orthorhombic HgCd2SeS2 in Cmc21, no. 36, interstitial H
functional: the study of a defect (r2SCAN, against HSE06's band edges)
formation energy of the defect with the Fermi level at mid-gap, under growth conditions that favour it: 0.78 eV

orthorhombic Ga4AsPS3 in Pca21, no. 29, substitutional Ge on the As site
functional: the study of a defect (r2SCAN+rVV10, against HSE06's band edges, with one trapped carrier's self-interaction removed)
formation energy of the defect with the Fermi level at mid-gap, under growth conditions that favour it: 0.72 eV